Calculated properties

Formula  Case  Theory  Minimum W-Rh distance [Å]  d_min(W-W) [Å]  Tungsten solute charge by Bader partitioning [e]  Solute-induced expansion normal to the boundary (relative to the clean boundary) [Å]
W at the symmetric Σ9 (114)[11̄0] tilt GB in Rh (fcc)  occupying Rh lattice sites, 3.26 solutes per nm²  r2SCAN  2.54  2.69  0.99  0.06